Computed values

According to r²SCAN, BiPb [Amm2] has a density of 10.66 g/cm³, a cohesive energy of 2.48 eV/atom and a states at Fermi level of 0.523 per eV per atom.

According to r²SCAN+rVV10, Cs6HgBi2 [Fm-3m] has a density of 5.13 g/cm³, a cohesive energy of 1.38 eV/atom and a states at Fermi level of 1.017 per eV per atom.